First-principles data

[r2SCAN] NiAs-type IrSn (space group P63/mmc), Sb substituting for Ir, 8.33% Sb: density of electronic states g(E) within roughly 0.4 eV on either side of the Fermi level = 0.461 states/eV per atom
[r2SCAN+rVV10] Pt5Se6Te4 (space group P-1), As substituting for Se (site 2 of 3), 1 in 12: density of electronic states g(E) within roughly 0.4 eV on either side of the Fermi level = 0.289 states/eV per atom
[r2SCAN] D022 Al3Nb (space group I4/mmm, No. 139): density of electronic states g(E) within roughly 0.4 eV on either side of the Fermi level = 0.153 states/eV per atom
[PBEsol] orthorhombic Pt3Pd3FeCr (space group Amm2, No. 38): density of electronic states g(E) within roughly 0.4 eV on either side of the Fermi level = 1.196 states/eV per atom, spin polarization near the Fermi level = 14.63 %, largest single-site spin moment (m_max) = 3.253 Bohr magnetons, excess enthalpy over a mechanical mixture of P4/mmm CrFePt6 and P4/mmm CrFePd6 = -12.85 meV atom⁻¹
[optB88-vdW] orthorhombic VTi3O8 (space group Immm, No. 71): density of electronic states g(E) within roughly 0.4 eV on either side of the Fermi level = 0.300 states/eV per atom, spin polarization near the Fermi level = 83.69 %, largest single-site spin moment (m_max) = 0.812 Bohr magnetons
[N12] tetragonal MoTaN (space group P4/nmm, No. 129), lithium at the molybdenum position, 12.5% Li-doped: density of electronic states g(E) within roughly 0.4 eV on either side of the Fermi level = 0.366 states/eV per atom
[r2SCAN+SOC] tetragonal Ga4Cu3PdY2 (space group P-4m2, No. 115), neutral vacancy on the yttrium sublattice, 30-atom supercell: density of electronic states g(E) within roughly 0.4 eV on either side of the Fermi level = 0.451 states/eV per atom
[HSEsol] orthorhombic Cu6ZrHf (space group Pmm2, No. 25), neutral vacancy on the copper sublattice (site 4 of 4), 32-atom supercell: density of electronic states g(E) within roughly 0.4 eV on either side of the Fermi level = 0.413 states/eV per atom
[HSE06] orthorhombic In2Pt8P (space group Cmmm, No. 65), lead at the indium position, substitution level 1/6: density of electronic states g(E) within roughly 0.4 eV on either side of the Fermi level = 0.311 states/eV per atom
[r2SCAN] gamma′-AlNi3 (space group Pm-3m, No. 221), lead at the nickel position, 4.17% Pb-doped: density of electronic states g(E) within roughly 0.4 eV on either side of the Fermi level = 0.617 states/eV per atom, spin polarization near the Fermi level = -37.58 %, net spin magnetization integrated over the cell = 4.053 Bohr magnetons, largest single-site spin moment (m_max) = 0.378 Bohr magnetons
[HSE03] Ca2AgCu4As3 (space group C222), Se substituting for As (4-fold site), 1 in 9: density of electronic states g(E) within roughly 0.4 eV on either side of the Fermi level = 0.228 states/eV per atom
[OFR2] cubic AlCu4Hf (space group F-43m, No. 216), neutral copper antisite on the hafnium site, 48-atom supercell: density of electronic states g(E) within roughly 0.4 eV on either side of the Fermi level = 0.354 states/eV per atom